r2SCAN+rVV10 run on HCl adsorbed on hydroxylated monoclinic ZrO2(-111), with 4.5 bridging OH per nm², coverage 0.75 per nm², reacted: split into Cl (on Zr) and H (on O), 1 Cl-H bond opened finished: d_min(Cl_ads-Zr_surf) = 2.60 Å, d_min(H_ads-O_surf) = 0.99 Å, length of the shortest O-H···Cl H-bond, measured from the surface H atom to the acceptor = 2.14 Å
r2SCAN+rVV10 run on DMAC (AlMe2Cl) on bare ZrN(100), molecularly adsorbed at 0.73 per nm² finished: d_min(Cl_ads-Zr_surf) = 2.79 Å, d_min(C_ads-Zr_surf) = 2.69 Å, d_min(Al_ads-N_surf) = 1.90 Å, largest Al-Cl bond length change, adsorbed minus free molecule = 0.128 Å, largest Al-C bond length change, adsorbed minus free molecule = 0.075 Å, largest C-H bond length change, adsorbed minus free molecule = 0.013 Å